At the one-shot HSE06 on r2SCAN+rVV10 orbitals and geometries level, a free-standing (010) film of 12 cation layers cut from monoclinic (P21/c) ZrO2 (bare) (remark: this method missed its lab check; the k-mesh can miss a band edge) shows an ionization energy (IE) from the bulk VBM to the mean vacuum level of the two faces of 8.79 eV.
According to r2SCAN+rVV10, a slab model of the antipolar orthorhombic Pbca HfO2 (001) surface (free-standing, 6 cation layers) (indexed on a 10.0 × 5.2 × 5.0 Å cell, with 5 H2O taken up on each face per 52 Å² cell) (remark: the same calculation in HSE06 missed its lab check; some molecules are loosely bound and turn easily; sensitive to the arrangement of H; the k-mesh can miss a band edge) has an ionization energy (IE) from the bulk VBM to the mean vacuum level of the two faces of 6.33 eV.
At the r2SCAN+rVV10 level, a free-standing (011) film of 6 cation layers cut from polar orthorhombic (Pca21) Hf0.5Zr0.5O2 (polar axis c, Hf and Zr in alternate planes, with 1 × (F⁻ added on the positive face and O replaced by F on the negative face) per 37 Å² cell) (remark: not checked against measurements; the k-mesh can miss a band edge) shows an ionization energy (IE) of the surface toward which the polarization points of 8.08 eV, an ionization potential (IP) of the negative polar face of 6.19 eV, an EA (positive polar face) of 4.11 eV, an electron affinity (negative polarization face) of 2.22 eV and a computed band gap (counting any surface states) of 3.97 eV.
At the r2SCAN+rVV10 level, a free-standing (101) film of 6 cation layers cut from rutile (P42/mnm) TiO2 (2×1 cell, with 3 H2O taken up on each face per 50 Å² cell) (remark: not checked against measurements; sensitive to the arrangement of H; the k-mesh can miss a band edge) shows an ionisation energy I measured to the upper of the slab's two vacuum levels of 6.33 eV, an ionisation energy I measured to the lower of the slab's two vacuum levels of 6.26 eV, an EA (higher-vacuum-level surface) of 3.90 eV, an electron affinity relative to the lower of the film's two vacuum levels of 3.83 eV and a computed band gap (counting any surface states) of 2.43 eV.
At the one-shot HSE06 on r2SCAN+rVV10 orbitals and geometries level, a free-standing (100)-cut slab of CaF₂-type CeO2 (Fm-3m) containing 6 cation planes (with 1 H2O taken up on each face per 29 Å² cell) (remark: this method missed its lab check; sensitive to the arrangement of H; the k-mesh can miss a band edge) shows an ionization energy (IE) from the bulk VBM to the mean vacuum level of the two faces of 7.25 eV.
At the one-shot HSE06 on r2SCAN+rVV10 orbitals and geometries level, a free-standing (101) film of 6 cation layers cut from tetragonal (P42/nmc) HfO2 (indexed on a 3.6 × 3.6 × 5.2 Å cell, bare, doped with 2 Gd for Hf and 1 O vacancy per 45 Å² cell, dopants in the middle layers) (remark: not checked against measurements; the doped film is only metastable; the k-mesh can miss a band edge; 4f levels left out) shows an ionisation energy I measured to the upper of the slab's two vacuum levels of 7.90 eV, an ionisation energy I measured to the lower of the slab's two vacuum levels of 7.48 eV, an EA (higher-vacuum-level surface) of 2.39 eV, an electron affinity relative to the lower of the film's two vacuum levels of 1.97 eV and a computed band gap (counting any surface states) of 5.51 eV.
At the r2SCAN+rVV10 level, a free-standing θ-Al2O3(100) slab (C2/m) with 6 cation layers (indexed on a 11.8 × 2.9 × 5.6 Å cell, at -2% biaxial strain, bare) (remark: the same calculation in HSE06 missed its lab check; the k-mesh can miss a band edge) shows an ionization energy (IE) from the bulk VBM to the mean vacuum level of the two faces of 7.13 eV.
According to one-shot HSE06 on r2SCAN+rVV10 orbitals and geometries, an unsupported 5-cation-layer slab model of the rutile (P42/mnm) SnO2 (100) surface (bare) (remark: this method missed its lab check; the k-mesh can miss a band edge) has an ionization energy (IE) from the bulk VBM to the mean vacuum level of the two faces of 9.25 eV.
At the one-shot HSE06 on r2SCAN+rVV10 orbitals and geometries level, an unsupported 4-cation-layer slab model of the rutile (P42/mnm) GeO2 (110) surface (2×1 cell, with 2 H2O taken up on each face per 36 Å² cell) (remark: not checked against measurements; sensitive to the arrangement of H; the k-mesh can miss a band edge) shows an E_vac − E_VBM averaged over both surfaces of 8.07 eV, an EA (average of both surfaces) of 3.92 eV and a computed band gap (counting any surface states) of 4.16 eV.
According to one-shot HSE06 on r2SCAN+rVV10 orbitals and geometries, a freestanding AlN thin film with (0001) orientation and 4 cation layers derived from the wurtzite structure (P63mc) (2×2 cell, with 3 × (F⁻ added on the positive face and H⁺ added on the negative face) per 33 Å² cell) (remark: this method missed its lab check; sensitive to the arrangement of H; the k-mesh can miss a band edge) has an ionization energy from the bulk VBM at the positive polar surface of 9.94 eV and an ionisation energy I from bulk Ev at the surface with negative bound charge of 5.07 eV.